crystal; space group; case; functional; cell volume per atom [A^3/atom]
hafnium trisulfide (HfS3); Cmcm; -; r2SCAN+D3(BJ); 20.6
Cs2NaYbCl6; Fm-3m; +1.2% biaxial strain in the (001) plane; HSE06; 31.5